compound & space group & case & method & remark & result \\
\hline
AgCuBr$_6$ & P312 & - & DFT (LDA) & - & theoretical VBM–CBM gap 0.00 eV \\
AuNCO & R-3 & - & r²SCAN+D3(BJ) & - & volume 17.3 A^3/atom \\
LaZrSbO$_6$ & P312 & - & DFT-HSE06 & doubtful: it includes the strain energy of another functional's geometry & formation enthalpy -2.84 eV per atom \\
Na5CuO2Te & P4/mmm & - & DFT-HSE06 & - & theoretical smallest valence-to-conduction band gap at the same k-point 2.916 eV; harmonic average of the effective mass of holes over crystal directions 0.841 m_0 \\
Ni2AuTe6 & No. 162 & - & DFT-HSE06 & - & theoretical VBM–CBM gap 0.00 eV \\
Ag$_6$SnSO$_8$ & I4$_1$/amd & +1% biaxial strain in the (110) plane & DFT-HSE06 & - & theoretical VBM–CBM gap 0.56 eV \\
K3AuS2 & R32 & - & DFT-r2SCAN & - & lowest zone-center optical phonon frequency (negative if imaginary) -31.87 cm^-1 \\
Ba$_5$SrLa$_2$Cd$_8$ & I4/mmm & - & HSE12 & - & volume 36.0 A^3/atom \\